DFT results

Crystal & Space group & Case & Method & Remark & Result \\
\hline
Hf3TiRu2Pt2Sb4 & C2 & - & r2SCANh & - & theoretical band gap 1.7 eV \\
Zr$_{3}$MoCu$_{2}$ & P4/mmm & - & mBEEF & - & density of states N(E) averaged over approximately E$_{F}$ ± 0.2 eV 1.049 states/eV per atom \\
CrNi$_{5}$ & Cmmm & in the WNi$_{5}$ lattice & HSE06 & doubtful: the cell isn't fully relaxed & theoretical band gap 0.0 eV \\
Ag3VTe4 & P-43m & -1% biaxial strain in the (110) plane & HISS & - & volume 34 Å³ per atom \\
Hf$_{4}$Nb$_{4}$InSn & Cmmm & - & r2SCAN & without LO-TO splitting & maximum zone-center phonon frequency (no LO-TO splitting) 222 cm-1 \\
Ga3SbN3As & P3m1 & - & r2SCAN & - & ρ 5.863 g/cm³; mean nearest-neighbour distance 2.033 angstrom; lattice constant a 3.272 angstrom; lattice parameter c 13.68 angstrom; average Sb-site bond length (3 nearest neighbors) 2.235 angstrom \\
Ta2SiP3 & P-4m2 & - & WC & - & density of states N(E) averaged over approximately E$_{F}$ ± 0.2 eV 0.258 states/eV per atom \\
MgCdS$_{2}$ & R3m & under uniaxial strain of +1% in the [0001] direction, other dimensions fixed & B1WC & - & theoretical band gap 2.8 eV \\
HfZrTiS2Se4 & Cm & - & rVV10 & doubtful: the cell and its end members may not have kept one structure & energy of mixing ΔE$_{mix}$ (reference states: Hf$_{2}$TiS$_{2}$Se$_{4}$ and Zr$_{2}$TiS$_{2}$Se$_{4}$, both in space group C2/m) 0.036 meV per atom \\
MgBeSe$_{2}$ & P-4m2 & - & LDA & - & G$_{VRH}$ 26.57 GPa; isotropic Young's modulus in the Voigt–Reuss–Hill (VRH) scheme 70.15 GPa; maximum phonon frequency at Γ (simulation cell) 517.1 cm-1; Poisson's ratio from the Hill-averaged bulk and shear moduli 0.320; polycrystalline P-wave velocity 5.111 km/s; v$_{t}$ (polycrystal) 2.630 km/s \\
Ga2AlAsSe2S & Cm & - & PET-OMAD-S (machine-learned potential) & - & formation energy per atom -0.6 eV/atom \\
ScZr$_{2}$NbO$_{8}$ & I-4 & - & PBEsol & - & lowest zone-centre optic mode frequency (negative when imaginary) 97.79 cm-1; average high-frequency dielectric constant 5.720; static refractive index n(0) averaged over directions 2.392; n$_{e}$ − n$_{o}$ -0.126 \\
Ga$_{3}$AlN$_{2}$Sb$_{2}$ & P3m1 & - & HSE06 & - & volume 18 Å³ per atom \\
LaZnAl & Imm2 & - & r2SCAN & - & lattice constant a 4.674 angstrom; unit-cell edge length b 7.768 angstrom; lattice parameter c 7.604 angstrom; ρ 5.564 g/cm³; mean nearest-neighbour distance 2.820 angstrom; mean Al–neighbor distance (3 nearest neighbors) 2.674 angstrom \\
Sc2Ru3Ir & R-3m & on the lattice of Sc2Fe3Ir & PBEsol & without LO-TO splitting & maximum zone-center phonon frequency (no LO-TO splitting) 396 cm-1 \\
CdHgZn4Te6 & P3m1 & - & HSE06 & - & formation energy per atom -0.5 eV/atom \\